{"formula": "Ca2TeBr2", "sg": "P-3m1", "xc": "hybrid DFT (HSE06)", "calculated least direct gap [eV]": 4.08, "calculated band gap with spin-orbit coupling [eV]": 3.12, "calculated least direct gap with spin-orbit coupling [eV]": 3.80}
{"formula": "Al2Ga4O9", "sg": "P-3c1", "xc": "hybrid DFT (HSE06)", "calculated least direct gap [eV]": 5.70, "calculated band gap with spin-orbit coupling [eV]": 5.56}
{"formula": "KNaP2Zn2", "sg": "P-3m1", "xc": "hybrid DFT (HSE06)", "calculated least direct gap [eV]": 1.79, "calculated band gap with spin-orbit coupling [eV]": 1.78}
{"formula": "Li4Mn3O16Sn2Ti3", "sg": "Cm", "xc": "r2SCAN+U", "calculated least direct gap [eV]": 0.46, "calculated band gap with spin-orbit coupling [eV]": 0.46}
{"formula": "Cs2O3Pb", "sg": "Cmcm", "xc": "hybrid DFT (HSE06)", "calculated least direct gap [eV]": 2.89, "calculated band gap with spin-orbit coupling [eV]": 2.88, "calculated least direct gap with spin-orbit coupling [eV]": 2.90}
{"formula": "BeCl3Rb", "sg": "C2/m", "xc": "hybrid DFT (HSE06)", "calculated least direct gap [eV]": 7.34, "calculated band gap with spin-orbit coupling [eV]": 7.26}
{"formula": "Gd2MnN3", "sg": "Immm", "xc": "DFT (r2SCAN)", "calculated least direct gap [eV]": 0.49}
{"formula": "BaErN4Re", "sg": "P2_1/m", "xc": "hybrid DFT (HSE06)", "remark": "4f levels left out", "calculated least direct gap [eV]": 3.23, "calculated band gap with spin-orbit coupling [eV]": 3.14, "calculated least direct gap with spin-orbit coupling [eV]": 3.21}
{"formula": "BaO4SnSr", "sg": "Cmcm", "xc": "DFT (r2SCAN)", "calculated least direct gap [eV]": 3.48, "calculated band gap with spin-orbit coupling [eV]": 3.49}
{"formula": "LiSr2C3H", "sg": "P4/mbm", "xc": "hybrid DFT (HSE06)", "calculated least direct gap [eV]": 2.37, "calculated band gap with spin-orbit coupling [eV]": 1.95}
{"formula": "double perovskite MgO6ReSr2", "xc": "hybrid DFT (HSE06)", "calculated least direct gap [eV]": 1.08}
{"formula": "CaHfIrO6", "sg": "P-31c", "xc": "hybrid DFT (HSE06)", "calculated least direct gap [eV]": 2.06}